r²SCAN run on tetragonal MgNi4Ge6 in I-42m, No. 121 finished: elastic modulus c11 = 136 GPa, elastic modulus c12 = 135 GPa, elastic modulus c13 = 72.7 GPa, elastic modulus c33 = 209 GPa, elastic modulus c44 = 34.8 GPa, elastic modulus c66 = 14.1 GPa
r²SCAN run on cubic Mg5Pt10Si16 in F-43m, No. 216 finished: elastic modulus c11 = 226 GPa, elastic modulus c12 = 99.5 GPa, elastic modulus c44 = 73.7 GPa
r²SCAN run on VCrC in Fdd2 finished: elastic modulus c11 = 368 GPa, elastic modulus c12 = 113 GPa, elastic modulus c13 = 62.8 GPa, elastic modulus c22 = 416 GPa, elastic modulus c23 = 84.4 GPa, elastic modulus c33 = 373 GPa
r²SCAN+U run on CaNiF4 in C2/c finished: elastic modulus c11 = 186 GPa, elastic modulus c12 = 58.9 GPa, elastic modulus c13 = 66.0 GPa, elastic modulus c22 = 142 GPa, elastic modulus c23 = 65.9 GPa, elastic modulus c33 = 137 GPa